DFT-PBEsol run on TiMnFePt in F-43m, +0.75% biaxial strain in the (001) plane finished: density of states N(E) averaged over approximately EF ± 0.2 eV = 0.468 states/eV per atom, mean Fermi speed = 3.004 10⁵ m/s, spin polarization near the Fermi level = 42.18 %, largest atomic spin magnetic moment = 3.287 μ_B, E_MAE (easy axis > 0) = -0.023 meV per atom, magnetocrystalline anisotropy energy density (positive for an easy axis) = -0.275 MJ/m³
BEEF-vdW run on W3Mo4 in Fmm2, +1.6% uniaxial strain along [001] finished: density of states N(E) averaged over approximately EF ± 0.2 eV = 0.588 states/eV per atom
EAM (force field) run on tetragonal Al₂PtFe in P4/mmm, #123 finished: V/N = 14 Å³ per atom
DFT-PBEsol run on tetragonal InTi₂Ge in P4/mmm, #123 finished: V/N = 17 Å³ per atom
rSCAN run on trigonal Ga₃B₃As₄Bi₂ in P3m1, #156 finished: density of states N(E) averaged over approximately EF ± 0.4 eV = 0.206 states/eV per atom
PBEsol+DMFT run on CdCo3V4O12 in Im-3 finished: long-time d-shell moment in the paramagnet (maximum over sites) = 2.778 μ_B, largest instantaneous d-electron local moment = 2.835 μ_B
DFT (r2SCAN) run on Al4GaN4As in I-4m2, -1.5% uniaxial strain along [001] finished: V/N = 12 Å³ per atom
DFT-PBEsol run on tetragonal CuY₂O₄ in I4/mmm, #139 finished: density of states N(E) averaged over approximately EF ± 0.2 eV = 0.097 states/eV per atom
DFT (LDA) run on trigonal AlNaTe₂ in P-3m1, #164 finished: formation energy from the elements = -0.6 eV atom⁻¹
PBEsol+DMFT run on orthorhombic vanadium(IV) telluride (VTe₂) in Pnnm, #58 (remark: not the ground state) finished: long-time d-shell moment in the paramagnet (maximum over sites) = 1.207 μ_B, largest instantaneous d-electron local moment = 2.223 μ_B, m*/m_band = 2.691
hybrid DFT (HSE06) run on monoclinic Pt₂WSe₃Te₃ in Cm, #8, under 4 GPa finished: density of states N(E) averaged over approximately EF ± 0.2 eV = 0.496 states/eV per atom
rev-vdW-DF2 run on Ag2TeBr6 in R-3, R-3 order with 33% unlike pairs finished: V/N = 27 Å³ per atom
DFT-PBEsol run on monoclinic SnIn₇Ir₄Rh₂ in Pm, #6 finished: V/N = 20 Å³ per atom
PET-OMat-S (machine-learned potential) run on orthorhombic Al₆Ni₅ in Immm, #71, biaxially strained by -1% in the (001) plane finished: V/N = 13 Å³ per atom
DFT (r2SCAN) run on cubic Ni₈N in Fm-3m, #225, ferromagnetic (remark: doubtful: it includes the strain energy of another functional's geometry) finished: formation energy from the elements = 0.1 eV atom⁻¹
vdW-DF2 run on rhombohedral perovskite AlBiO₃, biaxially strained by -1% in the (10-10) plane finished: theoretical minimum direct band gap = 3.146 eV
hybrid DFT (HSE06) run on hexagonal TiSiC₂ in P6₃mc, #186, [0001]–[11-20] shear strain: +1.2% finished: theoretical energy band gap = 1.9 eV
CHGNet 0.3.0 (machine-learned potential) run on orthorhombic Ag₂Au₆CaSr₃ in F222, #22, under 2 GPa finished: V/N = 24 Å³ per atom
DFT (LDA) run on tetragonal GdSH in P4/nmm, #129 finished: magnetization M = 2.3 μB per atom
hybrid DFT (HSE06) run on rhombohedral caesium hexafluoroosmate(V) (CsOsF₆) in R-3m, #166, uniaxial [1-100] strain of +1%, laterally clamped (remark: doubtful) finished: electron effective mass = 6.23 m_e
LDA+U run on trigonal MgEu₂H₆ in P-3m1, #164 finished: largest atomic spin magnetic moment = 6.738 μ_B
MACE-MPA-0+D3(BJ) (machine-learned potential) run on Tl2O in R-3m finished: formation energy from the elements = -0.7 eV atom⁻¹ [measured: formation enthalpy = -0.6174 eV/atom (298 K)]
HSE12s run on rhombohedral Mn₂Ag₂NiO₆ in R-3, #148 (remark: not the ground state) finished: magnetization M = 0.7 μB per atom
MACE-MPA-0 (machine-learned potential) run on trigonal CGe₈Si₃ in P3m1, #156 finished: V/N = 21 Å³ per atom